First-principles data

Ruddlesden-Popper SnBa2O4 (space group I4/mmm, #139), under biaxial strain of -0.8% in the (001) plane
functional: HSE06+BSE
refractive index at 589 nm including excitonic effects: 2.134

orthorhombic TaSi (space group Pnma, #62), uniaxial strain ε = +1% along [001]
functional: r²SCAN+SOC
cell volume per atom: 15.2 Å3/atom

orthorhombic NbIn3O4 (space group Imm2, #44)
functional: M06-HF
theoretical band gap: 5.97 eV

hexagonal In3Ni2ZnMg3 (space group P-62m, #189)
functional: optB88-vdW
formation energy from the elements: -0.10 eV/atom

tetragonal Al2GaScN4 (space group P-42m, #111), uniaxial strain ε = -4.5% along [001]
functional: r²SCAN
cell volume per atom: 11.5 Å3/atom

BSi2As (space group I-42d), at 1.5 GPa
functional: PBEsol
cell volume per atom: 15.9 Å3/atom

tetragonal LuY2Mg3 (space group P4/mmm, #123)
functional: PBEsol
elastic stiffness c33: 54.01 GPa
elastic stiffness c44: 42.66 GPa
Poisson's ratio (Hill): 0.291

LN-type SnZnO3
functional: SevenNet-l3i5 (machine-learned potential)
cell volume per atom: 11.7 Å3/atom